Computed values

With HSE, we obtain for TaTi4C5(001) surface (space group No. 87) (8.7 Å film) a near-Fermi-level density of states (DOS, window half-width ≈ 0.2 eV) of 0.132 states/eV per atom.

Calculations on an isolated sheet of GeSeTe (space group No. 156) (1 layer) with HSE06+D3(BJ) yield a near-Fermi-level density of states (DOS, window half-width ≈ 0.2 eV) of 0.336 states/eV per atom.

With vdW-DF3-opt1, we obtain for Sc2BiSe (space group No. 166) a near-Fermi-level density of states (DOS, window half-width ≈ 0.2 eV) of 0.547 states/eV per atom and a mean Fermi velocity ⟨v_F⟩ of 4.165 10⁵ m/s.

Calculations on TiBi (space group No. 129) with r²SCAN yield a near-Fermi-level density of states (DOS, window half-width ≈ 0.2 eV) of 0.698 states/eV per atom and a mean Fermi velocity ⟨v_F⟩ of 4.570 10⁵ m/s.

With r²SCAN, we obtain for CoNbGe2(100) surface (space group No. 129) (5.5 Å film) a near-Fermi-level density of states (DOS, window half-width ≈ 0.2 eV) of 0.669 states/eV per atom.

With HSE, we obtain for Y6As5Bi(010) surface (space group No. 12) (12.4 Å film) a near-Fermi-level density of states (DOS, window half-width ≈ 0.2 eV) of 0.051 states/eV per atom.

With HLE17, we obtain for neodymium tritelluride (space group No. 63) a near-Fermi-level density of states (DOS, window half-width ≈ 0.2 eV) of 0.999 states/eV per atom, a spin polarization P close to the Fermi level of 42.27 % and a largest atomic spin magnetic moment of 3.293 μ_B.

Calculations on Ca2Cu2Sn(100) surface (space group No. 15) (14.1 Å film) with OFR2 yield a near-Fermi-level density of states (DOS, window half-width ≈ 0.2 eV) of 0.438 states/eV per atom.

Calculations on dinickel silicide(111) surface (space group No. 225) (12.1 Å film) with LDA yield a near-Fermi-level density of states (DOS, window half-width ≈ 0.2 eV) of 0.476 states/eV per atom.

With r²SCAN, we obtain for Mg3Y4Bi (space group No. 166) a near-Fermi-level density of states (DOS, window half-width ≈ 0.2 eV) of 0.700 states/eV per atom.

Calculations on MgScHf(100) surface (space group No. 129) (7.9 Å film) with r²SCAN yield a near-Fermi-level density of states (DOS, window half-width ≈ 0.2 eV) of 1.151 states/eV per atom.

With HISS, we obtain for Fe3Co2Ni(11-20) surface (space group No. 156) (6.1 Å film) (remark: not the ground state; doubtful: the cells may be in different spin or electronic states, so their differences needn't come from the stated change) a near-Fermi-level density of states (DOS, window half-width ≈ 0.2 eV) of 0.167 states/eV per atom and a spin polarization P close to the Fermi level of 33.23 %.

With GGA-PBEsol, we obtain for TiMo8(100) surface (space group No. 12) (6.0 Å film) a near-Fermi-level density of states (DOS, window half-width ≈ 0.2 eV) of 1.071 states/eV per atom.

With HISS, we obtain for Sc3C (space group No. 166) a near-Fermi-level density of states (DOS, window half-width ≈ 0.2 eV) of 0.791 states/eV per atom and a mean Fermi velocity ⟨v_F⟩ of 2.436 10⁵ m/s.

Calculations on TiSiSb(100) surface (space group No. 129) (10.8 Å film) with WC yield a near-Fermi-level density of states (DOS, window half-width ≈ 0.2 eV) of 0.648 states/eV per atom.

Calculations on Y2HfRh2(100) surface (space group No. 127) (13.9 Å film) with LDA yield a near-Fermi-level density of states (DOS, window half-width ≈ 0.2 eV) of 1.022 states/eV per atom.

Calculations on the (110) surface of Ba3LaAg4 (space group P4/mmm) (11.1 Å film) with r²SCAN (remark: doubtful) yield a near-Fermi-level density of states (DOS, window half-width ≈ 0.2 eV) of 0.978 states/eV per atom.

Calculations on Cr3Rh4 (space group C2/m) with HSE12 yield a near-Fermi-level density of states (DOS, window half-width ≈ 0.2 eV) of 0.632 states/eV per atom.

Calculations on Y3PtPd2In3 (space group No. 189) with vdW-DF yield a near-Fermi-level density of states (DOS, window half-width ≈ 0.2 eV) of 0.766 states/eV per atom.

Calculations on a film with its surfaces parallel to the (11-20) planes of La6Co2Pd (about 14 Å thick ({10-10} on the underlying hexagonal axes), with Y for the outermost La) with r²SCAN yield a near-Fermi-level density of states (DOS, window half-width ≈ 0.2 eV) of 1.019 states/eV per atom.

With r²SCAN, we obtain for CuGaGe(110) surface (space group No. 216) (4.1 Å film) (remark: doubtful) a near-Fermi-level density of states (DOS, window half-width ≈ 0.2 eV) of 0.409 states/eV per atom.

Calculations on the (0001) surface of D024 ZrPt3 (space group P63/mmc) (6.9 Å film) with GGA-PBEsol yield a near-Fermi-level density of states (DOS, window half-width ≈ 0.2 eV) of 0.621 states/eV per atom.

With rev-vdW-DF2, we obtain for an isolated sheet of niobium disulphide (space group No. 166) (1 layer) a near-Fermi-level density of states (DOS, window half-width ≈ 0.2 eV) of 0.637 states/eV per atom.

With vdW-DF-cx, we obtain for NiCuZnAl(110) surface (space group No. 99) (8.2 Å film) a near-Fermi-level density of states (DOS, window half-width ≈ 0.2 eV) of 0.393 states/eV per atom.